Simulation summary

Compound  Symmetry  Case  Functional  Lowest zone-center optical phonon frequency (negative if imaginary) [cm^-1]
hexagonal tin cadmium selenide (SnCdSe2)  P63mc, no. 186  -  r2SCAN+rVV10  17.42
trigonal PtZr2S3Se3  P3m1, no. 156  -  rVV10  23.26
hexagonal lithium vanadium telluride (LiVTe2)  P63/mmc, no. 194  +2% (0001) biaxial strain  HSE06  37.00
Ca3NBi  P63/mmc  -  HSE06  49.68